compound  space group  system  method  remark  result
Cu2Ba3Cs2Sb2S10  P-1  point defect Ge_{Sb}, substituted fraction x = 1/4  GGA-PBEsol  -  ΔE_sub 0.40 eV
BiGaO4  Cmmm  -  HSE12  -  calculated bandgap 1.24 eV
AlGa2NiRh2Hf3  Cm  point defect v_{Hf}^0 (site 2 of 2), 27-site supercell, all Δμ = 0 relative to the elemental phases  HSE06 hybrid DFT  doubtful: it includes the strain energy of another functional's geometry  defect formation energy 4.03 eV
Co2B  I4/mcm  P substituting for B, 25% P  r2SCAN meta-GGA  -  density of states within about 0.4 eV of the Fermi energy 0.757 states/eV per atom; near-E_F spin polarization -65.09 %; total spin moment per cell 9.723 Bohr magnetons; largest local magnetic moment (spin contribution) 1.321 Bohr magnetons
AgCu  P21/m  (001) surface, 17.9 Å film  r2SCAN meta-GGA  -  mean nearest-neighbour distance 2.565 Å; z_max − z_min of the slab's atomic positions 16.67 Å; shortest interatomic distance d_min 2.465 Å
VNi3  Pmmn  (100) surface, 8.1 Å film  DFT-LDA  doubtful: it includes the strain energy of another functional's geometry  specific surface energy 2.70 J/m²
Bi2Sb2Te3  R-3m  (11-20) surface, 8.7 Å film  r2SCAN meta-GGA  -  mean nearest-neighbour distance 2.891 Å; z_max − z_min of the slab's atomic positions 6.481 Å; shortest interatomic distance d_min 2.733 Å
BiCdS2Cl(110)  C2/m  film thickness 11.3 Å  HSE06 hybrid DFT  -  specific surface energy 0.25 J/m²